Calculated properties

NiRhSn (P4/nmm, #129) was studied in r²SCAN, where its EFG V_zz (Ni) equals 1.50 ×10²¹ V/m², its η_Q(Ni) equals 0.00, its absolute value of eQV_zz/h at the nickel nucleus equals 5.87 MHz, its highest ν_NQR(Ni) equals 2.94 MHz, its EFG V_zz (Rh) equals -3.85 ×10²¹ V/m² and its η_Q(Rh) equals 0.00.